r²SCAN ΔSCF on r²SCAN+rVV10 geometries predicts that a surface Zn atom (bonded to 3 O, and to Cl of the adsorbate; 1.8 Å below the adsorbate-free surface's top heavy atom) beside intact adsorbed SiH2Cl2 on pristine am-InGaZnO₄ surface (surface coverage 0.86 nm⁻²) (remark: its lab check passed, but had no case like this; one small patch, and a learned potential made the glass; at best metastable, as a reacted form is lower) has a Zn 2p3/2 relative binding energy (substrate line set to zero) of 0.70 eV, an initial-state contribution to the substrate-referenced zinc 2p3/2 binding-energy shift of 0.67 eV and a Zn 2p3/2 final-state shift vs. the substrate line of 0.03 eV.